DFT results

[r2SCAN+rVV10] (0001)-oriented wurtzite-type Al0.67Sc0.33N between Ru(0001) electrodes at zero bias, 8 cation planes thick, ordered alloy with zigzag chains of the rarer cation, hcp Ru strained to fit the film, abrupt single-domain model, at the interface that the polarization points away from (remark: not checked against measurements): d(outermost film cations–first electrode plane) = 2.56 angstrom, buckling of the first electrode layer = 0.21 angstrom, Bader charge per unit area of the electrode half nearer the interface = 2.05 e/nm², mean Bader charge on the outermost nitrogen atoms of the film = -1.92 e, maximum height of the film's N atoms above its outermost cation plane = 0.82 angstrom
[DD-r2SCAN] elemental silicon (Si), Pd_Si, net spin moment: 0 μB for charge +2, 1 μB for charge +1 (remark: such values missed their lab check): full width at half maximum of the emission band at 0 K for electron capture at charge +2 = 0.10 eV
[r2SCAN+rVV10] freestanding (110)-oriented HfO2 thin film 6 cation layers thick, cut from the ferroelectric orthorhombic Pca2_1 phase, polar along c, both faces bare (remark: not checked against measurements): average cation Bader charge in cation layer 1 from the surface (averaged over both surfaces) = 2.58 e, average cation Bader charge in cation layer 2 from the surface (averaged over both surfaces) = 2.65 e, average cation Bader charge in cation layer 3 from the surface (averaged over both surfaces) = 2.66 e
[r2SCAN meta-GGA] amorphous InGaZnO4 quenched at 3 K/ps, interstitial H (charge +1) (remark: not checked against measurements; a learned potential made the glass; without the cell's charged background, about 0.2 eV higher per unit of positive charge; with the core hole its sign may differ; some sites include a lasting rearrangement of the glass): initial-state O 1s core-electron binding energy shift (ΔCEBE) from the same atoms in the defect-free host, averaged over non-hydroxyl O within 4 Å of the defect, mean of 26 sites sampled = 0.06 eV, initial-state ΔEB(O 1s) (mean for non-hydroxyl O within 4 Å of the defect, referenced to the same atoms in the defect-free cell, lowest of 26 sites) = -0.07 eV, maximum over 26 defect sites of the mean initial-state O 1s core-level binding-energy shift of non-hydroxyl O atoms within 4 Å of the defect, relative to the same atoms without the defect = 0.18 eV
[ωB97M-V//ωB97X-D3(BJ)] gas-phase dissociation Hacac⁺ → acac⁺ (rearranged) + H, parent molecule: acetylacetone (enol), acac: the neutral radical of the acetylacetonato ligand (remark: not checked against measurements): energy of dissociation at 0 K = 3.65 eV
[r2SCAN meta-GGA] GeTe (R3m), polar rhombohedral structure, in tension along [10-10], other stresses relaxed (remark: past the peak, where the crystal may have given way): bond distance r_Ge–Te (bond with the largest elongation, ε_tensile = 2.5%) = 2.910 angstrom
[ωB97M-V/SMD//B3LYP-D4] HF-mediated In–P bond scission in the InP model cluster In(OH)2(H2O)-PH2 in water, no further explicit waters, etchant at 1 mol/L, a path on which the metal first binds the new group (remark: this method missed its lab check; includes the metal's uptake of water; the metal may hold too few waters): Gibbs free energy of the reactant complex relative to the separated reactants at 25 °C = -27.5 kJ mol⁻¹, Gibbs energy of the first transition state relative to the separated reactants (2 H transfers, 25 °C) = 60.7 kJ/mol, Gibbs energy of the first intermediate relative to the separated reactants (with the bond whole and no new group other than water on the metal, 25 °C) = 21.7 kJ/mol, ΔG(separated reactants → TS2) for In–F bond formation with transfer of H at 25 °C = 44.2 kJ mol⁻¹, ΔG of the second intermediate vs. separated reactants (bond intact, new ligand other than H2O on the metal, 25 °C) = -8.0 kJ mol⁻¹, G(TS3, In-P breaking) − ΣG(isolated reactants) at 25 °C = 8.5 kJ mol⁻¹
[ωB97M-V//ωB97X-D3(BJ)] the gas-phase protolysis RhCp(CO)2 + N2H4 → Rh(NH2NH)(CO)2 + CpH (remark: this method missed its lab check on transition metals' reaction enthalpies): heat of reaction ΔH at 298 K = 93.4 kJ mol⁻¹, Gibbs free energy of reaction at 100 °C and 1 bar = 90.8 kJ mol⁻¹, Gibbs free energy of reaction at 200 °C and 1 bar = 89.8 kJ mol⁻¹, Gibbs free energy of reaction at 300 °C and 1 bar = 88.8 kJ mol⁻¹, Gibbs free energy of reaction at 400 °C and 1 bar = 87.8 kJ mol⁻¹
[r2SCAN+rVV10//rev-vdW-DF2] HF adsorbed on Mo(110) with an C precoverage of 11.6 nm⁻², supercell area of 1.12 nm² (remark: the same calculation in rev-vdW-DF2 missed its lab check on clean surfaces; the surface itself rearranges; the layer rearranges into a lower form than its reference; an adsorbed state may be short-lived; the search may have missed a lower arrangement of the layer; may include a further rebuilding of the surface): energy of adsorption (negative = exothermic) = -0.66 eV, change in adsorption energy relative to the clean surface (positive = weaker binding) = -0.25 eV
[LAK on r2SCAN geometries] amorphous InGaZnO_x (In/Ga/Zn molar ratio 1/3/6), O atom (bonded to 2 In, 1 Ga and 1 Zn; 2.68 Å from the defect) at an O vacancy (charge +2; the missing O was bonded to 2 In, 1 Ga and 1 Zn; nearest metals In at 2.0 Å, Zn at 2.2 Å, Ga at 2.3 Å, In at 2.7 Å and Zn at 3.3 Å) (remark: such values missed their lab check; a learned potential made the glass; includes a lasting rearrangement of the glass): nuclear quadrupole coupling constant C_Q of ¹⁷O = -2.86 MHz
[PBEsol ΔSCF on r2SCAN+rVV10 geometries] dehydrated a-SiO2 (strained, exposed Si sites, 1.4 free OH nm⁻²), C atom (bonded to 3 H and Si; C-Si 1.84 Å) of intact adsorbed SiMe3(OEt), adsorption density 0.69 nm⁻² (remark: not checked against measurements; one small patch, and a learned potential made the glass; the surface is metastable, as it has a lower form): core-level C 1s binding-energy shift (relative to C bonded to 3 H and Si in gaseous SiMe3(OEt)) = 0.15 eV
[rev-vdW-DF2] CHOH* → HCO* + H* on the Al-terminated θ-CuAl2(001) surface (remark: not checked against measurements): ΔE of reaction with adsorbates at infinite separation = -0.43 eV
[PBEsol + Boltzmann transport with a constant mean free path] Lu5Ge3 (P63/mcm), r2SCAN structure (remark: not checked against measurements): [ρ(B) − ρ(0)]/ρ(0) (orbital, B ⊥ J, mean of three axes, Bλ = 100 T nm) = 2.1 %, [ρ(B) − ρ(0)]/ρ(0) (orbital, B ⊥ J, mean of three axes, Bλ = 1000 T nm) = 41 %, longitudinal orbital MR ratio [ρ(B) − ρ(0)]/ρ(0) at Bℓ = 100 T nm, three-axis mean = 0.88 %, longitudinal orbital MR ratio [ρ(B) − ρ(0)]/ρ(0) at Bℓ = 1000 T nm, three-axis mean = 13 %
[vdW-DF2] adsorbed BH3 on bare Ir(111), not dissociated, surface concentration 0.98E14 cm-2 (remark: the same calculation in r2SCAN+rVV10 missed its lab check; counts from the monomer, though the vapour can be largely dimers; at best metastable, as a reacted form is lower in r2SCAN+rVV10): adsorption energy, defined as E(adsorbate/surface) − E(surface) − E(free adsorbate) = -1.38 eV
[scalar-relativistic CCSD(T)] single gas-phase pair of neutral In and Pt atoms, lowest-energy state found, with respect to the isolated atoms (remark: not checked against measurements): potential energy of interaction with the atoms 0.9 Å apart = 482.3 eV, potential energy of interaction with the atoms 1 Å apart = 306.0 eV
[r2SCAN on HSE06 geometries] gallium mononitride (GaN), F_i, charge 0, spin 1/2, about Cs symmetry, nucleus: N with 4 Ga at 1.93 to 1.97 Å, 2.72 Å from the atom with the most spin (remark: this charge is never the stable one; in a test radical the isotropic part was over 25% off the all-electron value): a_iso(¹⁴N) = 16.6 MHz, axial part b of the ¹⁴N hyperfine interaction (A∥ = a_iso + 2b) = 4.70 MHz
[scalar-relativistic MP2] an isolated pair of neutral F and Al atoms, lowest electronic state found, relative to the separate atoms (remark: not checked against measurements): potential energy of interaction with the atoms 0.35 Å apart = 815.5 eV, potential energy of interaction with the atoms 0.4 Å apart = 573.7 eV, potential energy of interaction with the atoms 0.45 Å apart = 415.1 eV, potential energy of interaction with the atoms 0.5 Å apart = 309.0 eV, potential energy of interaction with the atoms 0.6 Å apart = 185.9 eV, potential energy of interaction with the atoms 0.7 Å apart = 122.7 eV
[RPBE + Boltzmann transport] MnP-type rhodium monosilicide (remark: the same calculation in r2SCAN missed its lab check): phonon-limited electrical resistivity along a at 295 K = 273 μΩ-cm, b-axis phonon-limited resistivity at 295 K = 27.6 μΩ-cm, electrical resistivity due to phonon scattering at 295 K, current along c = 73.3 μΩ-cm, phonon-limited electrical resistivity at 295 K, averaged over directions = 56.0 μΩ-cm
[scalar-relativistic r2SCAN] single gas-phase pair of neutral Ar and Os atoms, lowest-energy electronic state found: energy of the highest occupied orbital at an internuclear distance of 1.3 Å = -5.11 eV, energy of the highest occupied orbital at an internuclear distance of 1.4 Å = -4.53 eV, energy of the highest occupied orbital at an internuclear distance of 1.5 Å = -4.11 eV, energy of the highest occupied orbital at an internuclear distance of 1.6 Å = -4.16 eV, energy of the highest occupied orbital at an internuclear distance of 1.8 Å = -4.21 eV, energy of the highest occupied orbital at an internuclear distance of 2 Å = -4.56 eV
[r2SCAN meta-GGA] (Ca, Ta)-codoped w-AlN with Ca on 16.7% and Ta on 8.33% of cation sites, zero external stress, random alloy modelled by one Al36Ca8Ta4N48 SQS: basal-plane static dielectric constant at fixed strain = 9.44, ε33^S (static) = 11.14
[DD-RSH-CAM] BN (F-43m), interstitial W (remark: a lower state may be missing; this method missed its lab check): q_max (stable charge states) = 3 e, lowest stable charge state = -2 e
[transition-state theory on optB88-vdW//r2SCAN+rVV10] clean Cu(111), reaction HfCp(NMe2)3 → C11H22HfN3* + H* (by C-H scission; HfCp(NMe2)3 = (cyclopentadienyl)tris(dimethylamido)hafnium) at a full inhibitor layer of butanethiol (bound by BuSH → C4H9S* + ½ H2; 6.1 per nm²), less one molecule per cell,, 10 Pa gas pressure, 1.48 nm² cell (remark: not checked against measurements; a product has no bond to the surface, and might desorb; a surface atom is drawn up, over an unknown barrier; an unconfirmed saddle; assumes that the H is carried off; with estimated vibrations): log10 of the net rate per site in s⁻¹ at 150 °C, ignoring competing reactions = -19.3, log10 of the net rate per site in s⁻¹ at 250 °C, ignoring competing reactions = -16.1, log10 of the net rate per site in s⁻¹ at 350 °C, ignoring competing reactions = -13.9
[PBEsol on rescaled r2SCAN geometries] cubic columbium (Nb) (Im-3m), freestanding nanowire (growth direction [100], diameter 0.79 nm), periodic cell containing 9 atoms (remark: this method missed its lab check on elements' work functions): Φ = 3.96 eV
[r2SCAN ΔSCF on HSE06 geometries] Al2O3 on GaN(0001), O atom (bonded to 2 Al at 1.80 to 1.81 Å and 1 Ga at 2.05 Å; 1.5 Å from the defect's centre; 0.8 Å into the amorphous Al2O3 from the interface at the Ga face (0001) of GaN) at an O vacancy (charge +2; 0.8 Å into the amorphous Al2O3 from the interface at the Ga face (0001) of GaN) in a stack (remark: atoms' shifts narrowly missed their lab check; one small model of the interface; the glass has partly ordered; includes a wider rearrangement of the stack): core-level shift (CLS) of O 1s from its mean binding energy inside the pristine (defect-free) amorphous Al2O3 = 0.73 eV
[r2SCAN+rVV10] SiH(NMe2)3 adsorbed on hydroxylated bixbyite Y2O3(111), with 3.1 bridging OH per nm², not dissociated, surface concentration 0.52E14 cm-2: length of the shortest adsorbate-to-surface N-Y bond = 2.73 angstrom, length of the shortest adsorbate-to-surface H-Y bond = 2.40 angstrom, length of the shortest adsorbate-to-surface Si-O bond = 1.67 angstrom, largest-magnitude change in Si-H bond length on adsorption (signed) = 0.193 angstrom, largest-magnitude change in Si-N bond length on adsorption (signed) = 0.113 angstrom, largest-magnitude change in C-H bond length on adsorption (signed) = 0.017 angstrom
[ωB97M(2)//PBE0-D3(BJ)] gas-phase reaction Bi(OiPr)3 → Bi(OiPr)2 + OiPr (remark: not checked against measurements): bond-breaking enthalpy at 298 K = 287.8 kJ mol⁻¹
[LC-ωPBE-D3(BJ)/SMD//B3LYP-D4 with no outer waters and a literature proton hydration energy] ligand exchange [NbOCl(OH)2(H2O)2] + Cl⁻ + H⁺ ⇌ [NbOCl2(OH)(H2O)2] + H2O in water (remark: not checked against measurements, and ωB97M-V/SMD's mean absolute error on binding constants is 8.1 log units): log K at 25 °C = 6.6
[DFT (PBEsol)] S_i at the asymmetric 70° GB (10 -6 -4 1)/(8 -6 -2 -9), hcp Ru, site 2 of 76, sorted from most to least stable with an ML potential, 0.99 solute atoms nm⁻² (remark: not checked against measurements; the solute changed the boundary's structure): energy change on moving the solute from its most stable site in bulk Ru to this site (negative if bound) = -2.77 eV
[DD-PBE0 on HSE06 geometries] baddeleyite (zirconium(IV) oxide), Si_Zr, charge -1, spin 1/2, about C1 symmetry, nucleus: O with 3 Zr at 2.06 to 2.17 Å, 2.82 Å from the atom with the most spin: ¹⁷O isotropic hyperfine coupling constant = -25.5 MHz, A_dip(¹⁷O) (A∥ = A_iso + 2A_dip) = -2.36 MHz, ¹⁷O CQ = -0.91 MHz, local spin population from Voronoi analysis = 0.033 electrons
[CCSD(T)//ωB97X-D3(BJ)] gas-phase dissociative electron attachment e⁻ + NtBu → tBu⁻ + N, parent molecule: tert-butylnitrene (remark: not checked against measurements): thermochemical threshold Eth(0 K) = 3.00 eV
[B2GP-PLYP-D3(BJ)//ωB97X-D3(BJ)] gaseous GaCl2(OH), name: dichloro(hydroxo)gallium (remark: not checked against measurements): vertical ionisation energy (VIE) = 11.87 eV, adiabatic ionization energy = 11.31 eV, VEA = 0.25 eV, EA_ad = 1.47 eV, vertical detachment energy of the anion = 2.84 eV
[r2SCAN ΔSCF] amorphous Ga-Zn-O with Ga:Zn = 1:2, O atom (neighbours Ga at 1.86 Å (which has 4 O), Zn at 2.02 Å (4 O), Zn at 2.12 Å (4 O), Ga at 2.17 Å (4 O); 2.31 Å from the defect) at interstitial H (charge -1; as H on metal; nearest metals Ga at 1.6 Å, Zn at 1.8 Å, Zn at 2.8 Å, Ga at 2.9 Å and Ga at 2.9 Å) (remark: not checked against measurements; a learned potential made the glass; usually not the lowest form at this charge; without the cell's charged background, about 0.2 eV higher per unit of positive charge): core-electron binding energy shift ΔCEBE of O 1s from the O mean in the defect-free film = -0.02 eV